According to DFT (PBE), a (10$\bar{1}$0)-oriented TiNbC$_2$ surface [R$\bar{3}$m] (3.6 Å film) has a vacuum work function of 3.6 eV.